Within r2SCAN, KIr(HF2)F4 [P1] is found to have an average spin moment m$_s$ per Ir site including the moments it induces of 1 μ_B. monoclinic CuCr$_3$(PO$_4$)$_4$ [Pm, #6] was studied in r2SCAN+U, where its average spin moment m$_s$ per Cu site including the moments it induces equals 1 μ_B.